Computed values

Compound, Space group, System, Method, Remark, Result
"In-Ga-Zn oxide (amorphous, 1:1:4 metal atomic ratio)", -, "Zn atom (bonded to 4 O; 2.95 Å from the defect) at an O vacancy holding one H (charge -1; as H on metal; the missing O was bonded to 4 Zn; nearest metals Zn at 1.9 Å, Zn at 2.1 Å, Zn at 2.1 Å, Zn at 2.8 Å and Zn at 3.0 Å)", DFT (r2SCAN), "not checked against measurements; a learned potential made the glass; it may ionize in a larger cell; metals trap two of the electrons, and in HSE06 such forms are almost never as stable as charge +1; without the cell's charged background, about 0.2 eV higher per unit of positive charge; with the core hole its sign may differ", initial-state Zn 1s core-level shift (CLS) from the mean Zn binding energy in the defect-free film 0.14 eV; initial-state Zn 1s core-level binding energy shift relative to the same atom in the defect-free structure 0.12 eV
reaction Cu(hfac)* → Cu(CF3C(O)CC(CF3)O)* + H* on Al-terminated θ-CuAl2(001), -, hfac: hexafluoroacetylacetonate, r²SCAN+rVV10//rev-vdW-DF2, this method puts whole depositions too far uphill, ΔE of reaction with adsorbates at infinite separation 1.15 eV
low-density amorphous form of SiO2, -, one CO2 molecule, rev-vdW-DF2 on r²SCAN+rVV10 geometries, "not checked against measurements; the glass is a bond-switching model; in some cells what the saddle joins is unconfirmed, or a lower path may be missing, or the top is approximate, as no saddle converged, or one of the path's saddles is unconfirmed, so the barrier may be too low", "median permeation barrier over 5 cells (highest point on the lowest-barrier path through the glass, relative to the free gas) -0.16 eV; median E_a for diffusion (highest transition state on the easiest route through the glass vs. the most stable site, n = 5 cells) 0.22 eV"
alpha-aluminum oxide, No. 167, W interstitial, DFT (r2SCAN), the spin is unsure; a lower state may be missing, "local magnetic moment on the W atom in charge state +1, within its PAW sphere 0.82 Bohr magnetons"
antiparallel SnS2 bilayer undergoing an interlayer translation from the AbC AcB to the AbC BaC registry, -, "strain: +2% biaxial, stacking order: bottom → top, anions: uppercase", r²SCAN+rVV10, not checked against measurements, "a (fixed at the monolayer value for the given strain) 3.728 Å; change in the electrostatic potential jump, upper minus lower vacuum -22.6 mV; switchable 2D sheet polarization (half the size of the change in dipole per area normal to the plane) 0.100 pC/m; energy per unit area required to separate the layers 15.24 meV/Å²; sliding energy barrier 18.70 meV per unit cell; activation energy per unit area for layer sliding 1.554 meV/Å²"
"a 5-atom Ag cluster on Si(100)-(2×1), with one H on each dimer atom", -, "lowest form found, unreacted with the surface", rev-vdW-DF2, the same calculation in r2SCAN+rVV10 missed its lab check, "average adatom–adatom binding energy per atom of the cluster, isolated-adatom reference (positive = attractive) 0.60 eV; E/atom above the bulk metal 1.17 eV; per-atom atomization energy of the supported cluster, to free atoms and the bare surface 1.60 eV; binding energy relative to separate adsorbed clusters of 3 and 2 atoms (positive if bound) 0.93 eV"
a-HfO2 slab with 6.7 surface OH per nm², -, "reaction O-H* + MoO2Cl2 → O-MoO2Cl* + HCl at a full inhibitor layer of trimethoxy(propyl)silane (bound by Si(nPr)(OMe)3 + H* → SiC5H13O2* + CH4O; 2.5 per nm²), slab cell with a surface area of 1.19 nm²", optB88-vdW//r²SCAN+rVV10, not checked against measurements; one patch of a glass that a learned potential made; other bonds change too, overall energy change of reaction from isolated reactants to isolated products 0.06 eV
perovskite-phase BaTiO3 with Ca occupying 7 of the Ba sites in 8 formula units, -, "single SQS, zero stress, space group Pm, pseudocubic axes a ≤ b ≤ c", DFT-PBEsol, the same calculation in PBEsol on the r2SCAN+rVV10 structure missed its lab check, "clamped-ion permittivity ε_∞,a 6.01; b-axis optical permittivity 5.66; c-axis electronic dielectric constant 5.73"